First-principles data

compound & symmetry & system & theory & remark & result \\
\hline
rupture of the silicon–oxygen bond of the low-k organosilicate model compound Si(CH$_3$)$_3$-OH by HF in an aqueous medium & - & direct mechanism with no adduct intermediate, 3 additional explicit waters, etchant concentration 1 mol/L & ωB97M-V/SMD//B3LYP-D4 & this method missed its lab check & activation free energy at 25 °C (largest rise from the reactants or any earlier minimum) 97.5 kJ/mol; log10(k$_{Eyring}$/s⁻¹) per bond at 25 °C with 1 mol/L etchant -4.3; dilute-limit log k at 25 °C (k = second-order Eyring rate constant per bond in M⁻¹ s⁻¹) -4.3 \\
γ-zirconium monohydride & - & at the r2SCAN equilibrium geometry & r2SCAN with spin–orbit coupling + Boltzmann transport with a constant mean free path & the same calculation in r2SCAN missed its lab check; the mean Hall coefficient's sign depends on the scattering that is assumed; so anisotropic that a polycrystal's value can lie far from the mean & weak-field ordinary Hall coefficient at 295 K with the magnetic field along the a axis -1.04 ×10⁻¹⁰ m³/C; ordinary part of the weak-field Hall coefficient at 295 K for H//c (R$_H$ < 0 if electron-like) 1.67 ×10⁻¹⁰ m³/C; orientationally averaged weak-field ordinary Hall coefficient at 295 K -0.139 ×10⁻¹⁰ m³/C \\
beta-silicon nitride & - & silver incorporated on the silicon sublattice (AgSi), N↑ − N↓ equivalent to 2 μB at q = -1 and 1 μB at q = -2 & DFT (r2SCAN) & such energies were too low in their lab check & vertical optical emission energy, conduction band to defect, charge -1 before capture 2.93 eV; vertical optical transition energy for electron ionization at q = -2 3.98 eV; vertical transition energy for radiative hole capture, initial charge state -2 1.01 eV; Franck-Condon photoionization energy for hole release from charge -1 2.06 eV \\
Ir(Me-amd)(CO)$_2$/SiH$_4$ process for thermal Ir ALD on Ir(111) & - & doses: 10 Pa for 2 s then 100 Pa for 10 s, with 5 s purges, Me-amd: N,N'-dimethylacetamidinate & a mean-field microkinetic model on rev-vdW-DF2 (worse than guessing on published processes) & this model missed its lab check; the model has no sink for the precursor's carbon, so any that stays limits growth; no growth of Ir, with solid Si favoured; that may be false, as this functional puts deposition too far uphill & net Ir loading per cycle at T = 100 °C 0.037 atoms/nm² \\
surface reaction CH$_3$OH(ad) → CH$_2$OH(ad) + H(ad) on ethylbenzene-modified Mo(110) (1.7 molecules nm⁻²) & - & 1.75 nm² cell, PhEt: ethylbenzene & harmonic transition-state theory on RPBE//rev-vdW-DF2 & the search may have missed a lower arrangement of the layer & log10(k$_{rev}$/s⁻¹) at 300 °C, per site at unit coverages 2.4 \\
h-BN & P63/mmc & Ba on B's site & r2SCAN+rVV10 & the spin is unsure; this charge state isn't settled & on-site magnetic moment of Ba in the +1 charge state, integrated over the PAW sphere 0.00 μB \\
anatase TiO2 with 2 Al for Ti and 1 O vacancy in 8 formula units & - & lowest arrangement found, (001) film at 0% biaxial strain, space group P-1 & DFT (PBEsol) & not checked against measurements; the anatase cell is partly reconstructed & strain energy referenced to the fully relaxed, stress-free cell 0.0 meV per formula unit; average in-plane stress (tensile positive) 0.0 GPa \\
B3 aluminum arsenide & - & tin incorporated on the aluminum sublattice (SnAl) & hybrid DFT (HSE06) & a further charge may be stable; this method missed its lab check & most positive stable charge 1 e; lowest stable charge state q 0.00 e \\
Al3Li & Pm-3m & Al-Li divacancy & DFT (r2SCAN) & this method missed its lab check on diffusion in compounds; its lowest form is 2 × Li vacancy plus Li on Al's site & activation barrier for hopping 0.55 eV; E$_a$ of diffusion including the defect formation energy, stoichiometric compound at 300 °C 2.10 eV; migration barrier E$_m$ (reference: lowest metastable intermediate on the minimum-energy path) 0.49 eV \\
amorphous InGaZnO4 & - & one H2 molecule, at one cell's bottleneck, in a ring of 2 Ga, 1 In, 2 Zn and 5 O atoms, centred 1.55 Å from the nearest atom of the undisturbed glass, closest contact H to O 1.86 Å, at the transition state & r2SCAN+rVV10 & a learned potential made the glass; bonds of the glass change; for the intact gas, which may also react with the glass & rigid-host harmonic ω$_{max}$ of the guest 4060 1/cm; ω$_{harm}$ of the guest (2nd highest mode, fixed host) 1080 1/cm; rigid-host harmonic frequency ω of guest mode 3 (in descending order of frequency) 870 1/cm; 4th highest harmonic vibrational wavenumber of the guest in the rigid glass 750 1/cm; 5th highest harmonic vibrational wavenumber of the guest in the rigid glass 440 1/cm \\
Ru(0001) + 4.0 F nm⁻² (terrace) & - & etch step *RuO2 + *F → RuO2F(g) (the Ru is an adatom, and takes F from the terrace), surface unit cell of 1.01 nm² & RPBE//r2SCAN+rVV10 & not checked against measurements; the open-shell product is less sure & reaction energy with the separated products as the final state 2.71 eV; desorption energy of the gaseous product relative to its most stable adsorbed state found 3.07 eV \\
unsupported 3-cation-layer (111) slab cleaved from ferroelectric o-HfO$_2$ (Pca21) & - & P$_s$ along c, 1 × (F⁻ adsorbed on the + face, F replacing O on the − face) per cell of area 45 Å² & one-shot HSE06 on r2SCAN+rVV10 orbitals and geometries & this method missed its lab check; the k-mesh can miss a band edge & ionisation energy from the bulk band edge (polarisation's positive face) 8.67 eV; ionization energy from the bulk VBM at the negative polar surface 8.12 eV \\
Sb_6 on TiN(111) with the next N plane completely substituted by NH groups & - & lowest-energy isomer identified, without surface reaction & RPBE & the same calculation in r2SCAN+rVV10 missed its lab check; an idealized termination & energy released per atom when isolated adatoms aggregate into the cluster (positive if exothermic) 1.93 eV; dissociation energy for loss of one atom as an isolated adatom 2.29 eV; average energy per atom needed to remove all atoms of the cluster from the surface to vacuum as free atoms 2.07 eV; fragmentation energy into adsorbed clusters of 4 and 2 atoms 0.92 eV; fragmentation energy into adsorbed clusters of 3 and 3 atoms 2.04 eV \\
GaP (001) (2x4 mixed-dimer reconstruction, otherwise clean) & - & reaction PH3(g) + CH3* → PH2* + CH4(g) (exchange with a surface group; the molecule's H atom bonds to the surface group's C atom, and the rest of the molecule stays on the surface) at a surface Ga atom, H on an adjacent P, 2.36 nm² surface cell & HSE06-D3(BJ)//r2SCAN+rVV10 & not checked against measurements & adsorption energy prior to reaction, negative for binding -0.77 eV; overall reaction energy, from separated reactants to separated products -0.96 eV; E(adsorbed products) − E(separated reactants), before desorption -1.11 eV; ΔE$_{des}$ of the gaseous product 0.15 eV \\
gas-phase reaction TiCp2Cl2 + H2 → TiCp2HCl + HCl & - & - & CCSD(T)//PBE0-D3(BJ) & not checked against measurements & one-step enthalpic barrier at 298 K, measured from the isolated reactants 136.8 kJ/mol \\
bare Cu(111) & - & trimethoxy(propyl)silane adsorbed, 1.48 nm² cell & r2SCAN+rVV10 & - & change in the cell's dipole moment on adsorption (positive if its positive end points outward) 0.82 e Å; ΔΦ -1.00 eV; ZPVE contribution to the adsorption energy 0.00 eV; harmonic adsorption entropy at 250 °C and 1 bar -204 J/(mol K) \\
gas-phase reaction AuMe3(CNMe) → AuMe3 + CNMe & - & CNMe: methyl isocyanide & r2SCAN-D4//PBE0-D3(BJ) & this method missed its lab check & BDE_298 146.3 kJ/mol \\
gaseous RuOCl2 & - & name: dichlorooxoruthenium & r2SCAN-D4//ωB97X-D3(BJ) & not checked against measurements; a ground state's spin is unsure & IP_vert 9.50 eV; adiabatic ionization energy (AIE) 9.47 eV; vertical first electron affinity 2.45 eV; adiabatic electron affinity E$_{ea}$ 2.78 eV \\
gas-phase dissociative ionization e⁻ + SiMe3(vinyl) → SiMe3 + C2H3⁺ + 2 e⁻ & - & - & ωB97M-V//ωB97X-D3(BJ) & not checked against measurements & thermochemical reaction threshold ΔE(0 K) 12.82 eV \\
zinc-blende gallium arsenide & - & chlorine incorporated on the arsenic sublattice (ClAs), charge 0, atom: Cl with 4 Ga at 2.41 to 2.98 Å, part of the defect & HSE06 ΔSCF on r2SCAN geometries & such values missed their lab check, which had only other elements; one k-point can split like atoms by about 0.3 eV & Cl 2p core-level binding energy shift relative to substitutional Cl on the As site in charge state +2 -0.93 eV \\
SiClBr⁺ formation from gas-phase SiOClBr (e⁻ + SiOClBr → SiClBr⁺ + O + 2e⁻) & - & - & ωB97M-V//ωB97X-D3(BJ) & not checked against measurements & thermochemical reaction threshold ΔE(0 K) 14.79 eV \\
ZrGa$_2$ & Cmmm, No. 65 & r2SCAN-relaxed structure, a < c < b & LAK + Boltzmann transport with a constant mean free path & not checked against measurements & orbital MR (B ⊥ I, Bλ = 100 T nm, three-axis average) 2.2 %; orbital MR (B ⊥ I, Bλ = 1000 T nm, three-axis average) 54 %; longitudinal orbital magnetoresistance Δρ/ρ at Bℓ = 100 T nm, averaged over three axes 0.93 %; longitudinal orbital magnetoresistance Δρ/ρ at Bℓ = 1000 T nm, averaged over three axes 18 % \\
gaseous FeI(CO)3⁺ & - & quintet, cation of: tricarbonyliodoiron & ωB97X-D3(BJ) & a ground state's spin is unsure & zero-point vibrational energy (ZPVE) 0.618 eV; lowest harmonic wavenumber ν̃_min 35 1/cm; highest vibrational frequency in the harmonic approximation 2335 1/cm \\
non-crystalline In-Ga oxide of metal composition In:Ga = 1:5 & - & Ga atom (bonded to 4 O; 3.00 Å from the defect) at an O vacancy holding one H (charge -1; as H on metal; the missing O was bonded to 3 Ga; nearest metals Ga at 1.6 Å, In at 1.8 Å, Ga at 2.1 Å, Ga at 3.1 Å and Ga at 3.4 Å) & HSE06 on r2SCAN geometries & such values missed their lab check; a learned potential made the glass; metals trap two of the electrons, and in HSE06 such forms are almost never as stable as charge +1 & nuclear quadrupole coupling constant C_Q of ⁷¹Ga -20.5 MHz \\